Calculated properties

r2SCAN+rVV10 gives ethylene glycol adsorbed on α-cristobalite SiO2(101) with 4.9 single silanols per nm² (coverage 0.61 per nm², intact) a net Bader charge of the adsorbate of 0.05 e and an adsorption-induced vacuum level shift of -0.47 eV.
B3LYP-D4/C-PCM with no outer waters gives aqueous [Cu(C2H2O2S)(H2O)2]⁻ (distorted T-shaped, singlet, ligand bound by 1 thiol S; ligand, in any protonation state: thioglycolate) a harmonic wavenumber of the highest-frequency mode of 3825 1/cm.
ωB97M-V//ωB97X-D3(BJ) predicts that the gas-phase dissociation BCpCl2 → BCpCl + Cl (remark: not checked against measurements) has a bond cleavage energy at 0 K of 5.01 eV.
PBEsol on r2SCAN+rVV10 geometries predicts that rutile TiO₂ ((100) film at +0.5% biaxial strain, space group Pnnm, the ideal rutile cell's axes) (remark: not checked against measurements) has an average BEC of Ti along a of 6.26 e, a mean Born effective charge Z*bb of Ti of 6.36 e, a mean Ti Born charge Z* parallel to the c axis of 7.66 e, an average BEC of O along a of -3.13 e, a mean Born effective charge Z*bb of O of -3.18 e and a mean O Born charge Z* parallel to the c axis of -3.83 e.
B3LYP-D4/C-PCM with no outer waters predicts that the [Pb(C₂H₃O₂)(H₂O)₃]⁺ cation in water (roughly square pyramidal, singlet, ligand bound by 2 carboxyl O; ligand, in any protonation state: acetate) has a bond distance d(O–H) for the H with the most positive atomic charge of 0.972 Å, a vibrational zero-point energy of 315.4 kJ/mol and a ligancy of Pb of 5.
one-shot HSE06 on r2SCAN+rVV10 orbitals and geometries gives a polar o-phase (Pca21) ZrO₂ (010) film with 6 layers of metal ions and vacuum on both sides (polar axis c, with 1 HCl taken up on each face per 27 Å² cell) (remark: not checked against measurements; sensitive to the arrangement of H) an ionisation potential shift relative to the clean slab (measured from the bulk valence band maximum, averaged over the two faces) of 0.63 eV.
a collision-limit estimate on r2SCAN-D4//PBE0-D3(BJ) gives the gas-phase reaction WF5(NHtBu) → WF5 + NHtBu (remark: not checked against measurements) a common logarithm of an upper bound on the high-pressure-limit rate constant in s⁻¹ at 200 °C of -15.6, a common logarithm of an upper bound on the high-pressure-limit rate constant in s⁻¹ at 300 °C of -9.2 and a common logarithm of an upper bound on the high-pressure-limit rate constant in s⁻¹ at 400 °C of -4.8.
RPBE//rev-vdW-DF2 predicts that the dissociation of adsorbed Mo(NH₂)Cl₄ into adsorbed Mo(NH₂)Cl₃ and Cl on Mo/N-terminated β-Mo₂N(001) has an activation barrier relative to the adsorbed reactant of 0.29 eV.
HSE06-D3(BJ)//r2SCAN+rVV10 gives the reaction SiH2Cl* + H* → SiH2* + HCl(g) (elimination from an adsorbed fragment; the group's Cl leaves with the other site's H, and its Si atom bonds to that site) at two neighbouring rebonded atoms at a step's foot (Si-SiH2Cl and Si-H) on otherwise hydrogen-covered silicon (001)-(2×1) surface with SB steps in the rebonded configuration (4.73 nm² cell) (remark: not checked against measurements) an E_rxn to fully separated products of 2.07 eV, a reaction energy, final state = products on the surface before desorption of 1.81 eV and an energy cost of desorbing the gaseous product from the surface of 0.25 eV.
ωB97X-D3(BJ) gives the transition state of the gas-phase protolysis Pt(MeCp)(CH3)3 + HCl → Pt(MeCp)(CH3)2Cl + CH4 (singlet path, step 1 of 2) a Pt–C distance (bond broken in the reaction) of 2.28 Å, a Mayer bond order of the Pt–C bond broken in the reaction of 0.54, a H–Cl distance (bond broken in the reaction) of 1.88 Å, a Mayer bond order of the H–Cl bond broken in the reaction of 0.34, a d(Pt–Cl) for the bond formed by the reaction of 3.35 Å and a Pt-Cl Mayer bond order (bond formed by the reaction) of 0.16.
LC-ωPBE-D3(BJ)/SMD//B3LYP-D4 gives the aqueous cleavage of the Ga-Sb bond of Ga(OH)2(H2O)-SbH2 (a cluster model of GaSb) by HBr (3 further explicit waters, etchant at 1 mol/L, its parts already together, direct path with no adduct) (remark: this method missed its lab check; includes the metal's uptake of water; the metal may hold too few waters) a complexation free energy at 25 °C (reactant complex minus separated reactants) of -29.4 kJ/mol, a G_rel of the first TS (H transfer) at 25 °C, referenced to the free reactants of 47.7 kJ/mol, a Gibbs free energy of the intermediate (bond intact, no new ligand other than water on the metal) relative to the separated reactants at 25 °C of 11.0 kJ/mol, a Gibbs energy of the second transition state relative to the separated reactants (Ga-Br forms and Ga-Sb breaks, 25 °C) of 30.9 kJ/mol and a Gibbs free energy change from the separated reactants to the product complex at 25 °C of -22.5 kJ/mol.
RPBE predicts that Mo (bcc) sigma-5 (210)[001] symmetric tilt boundary containing S (one solute atom per 0.89 nm²) (remark: only its sign in r2SCAN was checked against measurements) has a change in Griffith work of interfacial separation per solute atom (Rice-Wang, negative if embrittling), solute at the energetically preferred site on either fracture surface of -2.18 eV.
transition-state theory with Eckart tunneling on r2SCAN-D4//ωB97X-D3(BJ) predicts that the gas-phase protolysis MoO2F2 + HI → MoO2FI + HF (remark: the same calculation in ωB97M-V missed its lab check on rates) has a common logarithm of the high-pressure limiting rate coefficient in cm³ molecule⁻¹ s⁻¹ at 100 °C of -19.0, a common logarithm of the high-pressure limiting rate coefficient in cm³ molecule⁻¹ s⁻¹ at 200 °C of -17.8, a common logarithm of the high-pressure limiting rate coefficient in cm³ molecule⁻¹ s⁻¹ at 300 °C of -17.0 and a common logarithm of the high-pressure limiting rate coefficient in cm³ molecule⁻¹ s⁻¹ at 400 °C of -16.4.
HSE06 (partly with r2SCAN force constants) + T-matrix and Boltzmann transport gives the point defect B(Ga) in monoclinic gallium oxide (tetrahedral Ga site, neutral, B relaxed off the site, averaged over directions) (remark: the same calculation in r2SCAN missed its lab check) a defect concentration at which κ_latt(300 K) is 10% below its defect-free value of 7.1e+19 cm^-3.
rev-vdW-DF2 on r2SCAN+rVV10 geometries gives single Ni atom on suspended single-layer GaSe with one V_Se in the top face (remark: not checked against measurements) a through-sheet diffusion barrier from the deepest site of 2.25 eV.
HSE06 on r2SCAN geometries predicts that H-doped ZnO (P63mc, 6.25% of O sites substituted, 2.6×10²¹ cm⁻³) (periodic array of neutral dopants, at the undoped r2SCAN lattice, site symmetry 3m, no spin-orbit coupling) (remark: not checked against measurements; another form is close in energy, and other methods may prefer it) has a doping-induced valence band edge shift (aligned at the host cores) of -0.067 eV, a band-unfolding weight of the VBM state of 79 %, a projection of the VBM state onto H of 0.0 %, a CBM shift upon doping, with host-core alignment of 0.183 eV, a CBM spectral weight of 91 % and a proportion of the CBM wavefunction residing on H of 4.2 %.